1. ordered ZrTa0.5Nb0.5N2 [P21/m], 2/2 superlattice: PET-OMAD-S (machine-learned potential) bulk modulus K 266 GPa
2. Zr3CN [R-3]: PET-OMat-S (machine-learned potential) bulk modulus K 177 GPa
3. RuRhCoNi [Pm], 1 + 1 superlattice: PET-OMat-S (machine-learned potential) bulk modulus K 220 GPa
4. ordered Ba0.5Sr0.5PtAl [Pmm2], 1/1 superlattice: PET-OMat-S (machine-learned potential) bulk modulus K 51 GPa
5. Cs2IBr [Pmma], 2 + 2 superlattice: PET-OMat-S (machine-learned potential) bulk modulus K 11 GPa
6. ordered GeS0.5Te0.25Se0.25 [Pm], 1/1 superlattice: rVV10 bulk modulus K 28 GPa
7. PdAs2 [C2/c]: MACE-MPA-0 (machine-learned potential) bulk modulus K 81 GPa
8. NiPd [P4/nmm], 2/2 superlattice: MEAM (force field) bulk modulus K 188 GPa
9. TaSnC2 [P63mc]: PET-MAD-S 1.6 (machine-learned potential) bulk modulus K 172 GPa
10. SrZnNF [P4/nmm]: PET-MAD-S 1.6 (machine-learned potential) bulk modulus K 85 GPa
11. zinc blende GaP [F-43m]: MACE-MPA-0+D3(BJ) (machine-learned potential) bulk modulus K 83 GPa; vs experiment: bulk modulus 88 GPa (293 K)
12. ordered Hf0.5Zr0.5H2 [R-3m]: PET-MAD-S 1.6 (machine-learned potential) bulk modulus K 105 GPa
13. ordered MnAlSi0.5Ge0.5 [P4/nmm], 2/2 superlattice: SevenNet-0 (machine-learned potential) bulk modulus K 116 GPa
14. ordered HfGe0.5Si0.5S [P-4m2]: PET-OMat-S (machine-learned potential) bulk modulus K 128 GPa
15. Al4P3N [Amm2]: PET-OMAD-S (machine-learned potential) bulk modulus K 95 GPa
16. Nb2TiMoN4 [P-3m1], 1 + 1 superlattice: MACE-MPA-0 (machine-learned potential) bulk modulus K 355 GPa
17. Cu6GaSn [P-3m1], 2/2 superlattice: SevenNet-0 (machine-learned potential) bulk modulus K 117 GPa
18. CoRh [P4/nmm], 2/2 superlattice: PET-OMat-S (machine-learned potential) bulk modulus K 174 GPa
19. ordered Hf0.5Zr0.5TiN [P21], 2/2 superlattice: PET-MAD-S 1.6 (machine-learned potential) bulk modulus K 178 GPa
20. LaYSc2O6 [P-3m1], 1 + 1 superlattice: MACE-MPA-0 (machine-learned potential) bulk modulus K 142 GPa
21. ordered Al0.5Ga0.5P0.5Sb0.5 [Pm], 1/1 superlattice: DFT-PBE bulk modulus K 58 GPa
22. ScInGa2O6 [P-6m2], 2 + 2 superlattice: MACE-MPA-0 (machine-learned potential) bulk modulus K 166 GPa
23. Ca2SrMgSi2 [Pmc21], 1/1 superlattice: PET-OMat-S+D3(BJ) (machine-learned potential) bulk modulus K 39 GPa
24. zinc blende GaSb [F-43m]: DFT-PBE bulk modulus K 45 GPa; vs experiment: bulk modulus 57.92 GPa